Calculated properties

| Compound | Case | Theory | Remark | Saddle-point energy with respect to the gaseous reactant [eV] |
|---|---|---|---|---|
| H elimination from Mo((CH3)3CN)2(N(CH3)2)2* to Mo((CH3)3CN)2(CH3NCH2)(N(CH3)2)* + H* on the Mo(110) slab precovered by 4.6 CO species per nm² | 1.75 nm² cell | optB88-vdW//rev-vdW-DF2 | the same calculation in rev-vdW-DF2 missed its lab check on clean surfaces' barriers; any barrier to entering the layer is left out | -4.50 |